DFT results

PBEsol predicts that Te substituting for Se (site 1 of 3) in La₆BiSe₅ (C2/m, monoclinic) (site fraction 1/15) has a N(E) within ~0.4 eV of E_F of 0.585 states/eV per atom.

TM predicts that a neutral Sr vacancy in Sr₂Au₃ZnGa₄ (P-4m2, tetragonal) (cell size N_atoms = 40) has a N(E) within ~0.4 eV of E_F of 0.471 states/eV per atom.

HSE06 gives In substituting for Mg (site 1 of 3) in Mg₅YAg₆ (P2/m, monoclinic) (dopant: In, 10%) a N(E) within ~0.4 eV of E_F of 0.288 states/eV per atom.

optPBE-vdW predicts that Pb substituting for Ge in Cu₂GeTe₃ (Cm, monoclinic) (site fraction 1/5) has a N(E) within ~0.4 eV of E_F of 0.292 states/eV per atom.

r2SCAN predicts that BaMg₂Au₂ (I4/mmm, tetragonal) has a N(E) within ~0.4 eV of E_F of 0.475 states/eV per atom.

HSE06 predicts that Zr₁₄ReTe₁₂ (I4/m, tetragonal) has a N(E) within ~0.4 eV of E_F of 0.467 states/eV per atom.

HSE06 predicts that Cd substituting for Au (next to 7 Ag, 3 Au and 2 Sn) in Au₅Ag₅Sn₂ (C2/m, monoclinic) (site fraction 1/15) has a N(E) within ~0.4 eV of E_F of 0.233 states/eV per atom.

OFR2 gives neutral antisite Ag on the In sublattice (4-fold site) in Sr₂Ag₄In₃Al (P-4m2, tetragonal) (cell size N_atoms = 30) a N(E) within ~0.4 eV of E_F of 0.495 states/eV per atom.

r²SCAN+SOC gives a neutral Zr vacancy in Sc₄ZrAg₃ (P4/mmm, tetragonal) (cell size N_atoms = 32) a N(E) within ~0.4 eV of E_F of 1.069 states/eV per atom.

PBEsol gives VNiGe (P63mc) a N(E) within ~0.4 eV of E_F of 1.017 states/eV per atom, a spin polarisation of the electronic states near the Fermi level of 6.98 % and a maximum atom-resolved spin moment of 0.167 μB.

r²SCAN+D3(BJ)-ATM+SOC predicts that a neutral Zr vacancy in ZrNb₅N₆ (R32, rhombohedral) (cell size N_atoms = 48) has a N(E) within ~0.4 eV of E_F of 0.278 states/eV per atom.

HISS predicts that face-centered cubic Au has a N(E) within ~0.4 eV of E_F of 0.232 states/eV per atom.

BLYP predicts that ZrAu₂Al (Fm-3m, cubic) has a N(E) within ~0.4 eV of E_F of 0.360 states/eV per atom.

HSE06 gives Sr₂IrNi₃Sn₄ (P-4m2, tetragonal) a N(E) within ~0.4 eV of E_F of 0.452 states/eV per atom.

r2SCAN predicts that Ti₃Au₂In (P4/mmm, tetragonal) has a N(E) within ~0.4 eV of E_F of 0.735 states/eV per atom, a spin polarisation of the electronic states near the Fermi level of 17.74 % and a maximum atom-resolved spin moment of 0.842 μB.

BEEF-vdW predicts that a neutral Sn vacancy (site 1 of 3) in La₂Ni₃IrSn₄ (P-4m2, tetragonal) (cell size N_atoms = 30) has a N(E) within ~0.4 eV of E_F of 0.761 states/eV per atom.

vdW-DF-C09 gives a neutral Mo vacancy (site 2 of 2) in Mo₂IrRh (Pmm2, orthorhombic) (cell size N_atoms = 32) a N(E) within ~0.4 eV of E_F of 0.849 states/eV per atom.

r²SCAN+SOC predicts that Y₂RhSi₃ (P6₃/mmc, hexagonal) has a N(E) within ~0.4 eV of E_F of 0.293 states/eV per atom.

LDA predicts that Pt substituting for Ni (next to 12 Ni) in CrNi₃ (P4/mmm, tetragonal) (site fraction 1/27) has a N(E) within ~0.4 eV of E_F of 1.441 states/eV per atom.

r²SCAN+SOC predicts that La₄Rh₃ (I-43d, cubic) (remark: doubtful: the average over energy may be far from the value at the Fermi level itself, and can even change the other way) has a N(E) within ~0.4 eV of E_F of 0.554 states/eV per atom.

HISS predicts that W substituting for Nb in VTa₂NbC₄ (R-3m, rhombohedral) (site fraction 1/4) has a N(E) within ~0.4 eV of E_F of 0.276 states/eV per atom.

HSE06 predicts that IrO2 (Pa-3) has a N(E) within ~0.4 eV of E_F of 0.529 states/eV per atom.

PBEsol gives Zn substituting for In in Sr₂MgIn₂ (P4/mbm, tetragonal) (site fraction 1/12) (remark: doubtful) a N(E) within ~0.4 eV of E_F of 0.843 states/eV per atom.

r2SCAN predicts that La substituting for Ba in BaCa₂Mg (C2/m, monoclinic) (site fraction 1/8) has a N(E) within ~0.4 eV of E_F of 1.043 states/eV per atom.